First-principles data

At the DFT-r2SCAN level, Ca2La3Sb3O14 (R-3m) (at 600 K) shows a frequency below which phonons contribute 50% of κL of 74 cm⁻¹ and a frequency below which phonons contribute 90% of κL of 313 cm⁻¹.

According to r2SCAN+U, β-cobalt tetraborate (at 300 K) has a frequency below which phonons contribute 50% of κL of 109 cm⁻¹ and a frequency below which phonons contribute 90% of κL of 316 cm⁻¹.

According to DFT-r2SCAN, Ga7BN8 (Cm, monoclinic) (at 300 K) has a frequency below which phonons contribute 50% of κL of 92 cm⁻¹ and a frequency below which phonons contribute 90% of κL of 189 cm⁻¹.

At the DFT-r2SCAN level, La4Zr3O12 (P-1, triclinic) (at 300 K) shows a frequency below which phonons contribute 50% of κL of 55 cm⁻¹ and a frequency below which phonons contribute 90% of κL of 156 cm⁻¹.

According to DFT-r2SCAN, Y2Si2O7 (P21/m) (at 600 K) has a frequency below which phonons contribute 50% of κL of 68 cm⁻¹ and a frequency below which phonons contribute 90% of κL of 195 cm⁻¹.

According to DFT-r2SCAN, lithium tellurate (P4122, tetragonal) (at 300 K) has a frequency below which phonons contribute 50% of κL of 52 cm⁻¹ and a frequency below which phonons contribute 90% of κL of 109 cm⁻¹.

At the r2SCAN+rVV10 level, Na3BaSr2Sb3 (Amm2) (at 300 K) shows a frequency below which phonons contribute 50% of κL of 44 cm⁻¹ and a frequency below which phonons contribute 90% of κL of 84 cm⁻¹.

According to DFT-r2SCAN, beta-trisilicon tetranitride (at 600 K) has a frequency below which phonons contribute 50% of κL of 176 cm⁻¹ and a frequency below which phonons contribute 90% of κL of 407 cm⁻¹.